Simulation summary

## CoGeNi$_{3}$Si$_{3}$ (Pm)
r2SCAN results
remark: doubtful: it includes the strain energy of another functional's geometry
mixing energy relative to Ni$_{4}$GeSi$_{3}$ and Co$_{4}$GeSi$_{3}$ in the Pm structure: -10 meV per atom